## V at the Σ11 (332)[1-10] symmetric tilt grain boundary in bcc Mo, substituting for Mo 3.8 Å from the boundary plane, one solute atom per 0.93 nm²
r2SCAN meta-GGA results
remark: this method missed its lab check
energy of the segregated solute minus that of the solute on a substitutional site in bulk Mo: 0.11 eV